{"formula": "2H-aluminum nitride", "case": "(Ca_Al–V_Al) defect complex, minimum-energy geometry along the jump path", "xc": "HSE", "remark": "the pair may not be bound; not checked against measurements", "relaxation volume (charge state -4, electron reservoir at the VBM) [Å3]": 19.5, "ΔV_rel (q = -4, E_F = E_C) [Å3]": -8.5}
{"formula": "monoclinic HfO2", "sg": "P21/c", "case": "Ba on Hf's site, net spin 1 μB at charge -1 and 0 μB at charge -2", "xc": "HSE", "remark": "one charge is never the lowest (negative U); the host also self-traps holes; such energies were too low in their lab check", "vertical photoluminescence energy for hole capture at charge -2 [eV]": 0.35, "vertical valence-band-to-defect transition energy, initial charge -1 [eV]": 3.16}
{"formula": "Rh(111) whose terrace holds 1.0 Br atoms per nm²", "case": "etch step *RhBr2 + *Br → RhBr3(g) (the Rh is an adatom, and takes Br from the terrace), simulation cell with a 0.99 nm² cross-section parallel to the surface", "xc": "rev-vdW-DF2//r2SCAN+rVV10", "remark": "not checked against measurements; its electronic state is in doubt; r2SCAN+rVV10's magnetism here may be an artefact; the open-shell product is less sure", "reaction energy with the separated products as the final state [eV]": 5.64, "energy to desorb the gaseous product from its lowest-energy adsorbed form found [eV]": 5.40}
{"formula": "antiparallel bilayer of CdI2-type PbCl2 on InSe in AbbA AcB stacking", "case": "stacking written from the bottom layer up, anion sites capitalized, lattice mismatch fully accommodated by strain", "xc": "DFT-LDA", "remark": "not checked against measurements", "E − E(AbbA BaC) [meV per unit cell]": 64.43, "van der Waals gap (distance between facing atomic planes) [Å]": 3.590, "Δφ (electrostatic potential in vacuum, above minus below) [mV]": 23.9}
{"formula": "Ti(NH₃)Cl* dissociation to Ti(NH₂)Cl* + H* on the TiN(100) surface exposing both N and Ti", "xc": "RPBE//rev-vdW-DF2", "remark": "this method puts whole depositions too far uphill", "surface reaction energy ΔE, each adsorbate in its own cell [eV]": -0.67}
{"formula": "bixbyite In2O3", "sg": "Ia-3", "case": "Rh on In's site, S6-symmetric In site, neutral, 1e20 defects/cm³", "xc": "r2SCAN + T-matrix and Boltzmann transport", "remark": "this method missed its lab check", "mode-averaged phonon scattering rate at 0.5 THz due solely to defect-induced mass disorder [ns⁻¹]": 0.00017, "mode-averaged phonon scattering rate at 1 THz due solely to defect-induced mass disorder [ns⁻¹]": 0.0027, "mode-averaged phonon scattering rate at 1.5 THz due solely to defect-induced mass disorder [ns⁻¹]": 0.015, "mode-averaged phonon scattering rate at 2 THz due solely to defect-induced mass disorder [ns⁻¹]": 0.057, "mode-averaged phonon scattering rate at 3 THz due solely to defect-induced mass disorder [ns⁻¹]": 0.89, "mode-averaged phonon scattering rate at 4 THz due solely to defect-induced mass disorder [ns⁻¹]": 1.1}
{"formula": "W_4 cluster on α-cristobalite SiO₂(101) (4.9 NH₂/nm²)", "case": "adsorption only, no surface reaction", "xc": "r2SCAN+rVV10", "remark": "this method missed its lab check; may include a change of the surface itself; rests on an intact structure that is metastable against reacting with the surface; the surface is metastable, as it has a lower form; the flat form isn't level", "energy of the heaped or upright form less the flat-lying form [eV]": 0.53}
{"formula": "tetragonal Pd-Be compound Pd₂Be", "sg": "No. 139", "case": "r²SCAN geometry", "xc": "LAK", "(ρ₀λ)_a, constant mean free path [×10⁻¹⁶ Ω m²]": 8.84, "c-axis ρ₀λ figure of merit in the constant-mean-free-path approximation [×10⁻¹⁶ Ω m²]": 10.0, "ρ·λ (constant-MFP model, with ρ taken as 3/Tr σ) [×10⁻¹⁶ Ω m²]": 9.20}